We ran DFT-PBEsol on CdHg3Se4Sn4 [P3m1] and found that its crystallographic density Dx is 8.072 g/cm³, its nearest-neighbor distance averaged over all atoms is 2.874 angstrom, its unit-cell parameter a is 8.170 angstrom, its length of lattice vector c is 5.356 angstrom, its average distance from Hg to its 6 nearest neighbors is 3.021 angstrom and its average distance from Cd to its 6 nearest neighbors is 2.972 angstrom.

When GaSi2Y2 [C2/m] is calculated with r²SCAN-L, the density of electronic states g(E) within roughly 0.4 eV on either side of the Fermi level is 0.444 states/eV per atom.

We ran PET-OMAD-S (machine-learned potential) on ReSb4V [Cm] (remark: without LO-TO splitting) and found that its maximum zone-center phonon frequency (no LO-TO splitting) is 271 cm⁻¹.

We ran DFT (r2SCAN) on SnTaV [Imma] (on the lattice of TaVAl) and found that its dimensionless electron–phonon coupling λel-ph is 0.474 and its average distance an electron travels between collisions at room temperature is 3.438 nm.